Computed values

Compound	Space group	Theory	ΔE_f [eV/atom]
Fe4GaB4	Immm	r2SCAN	-0.2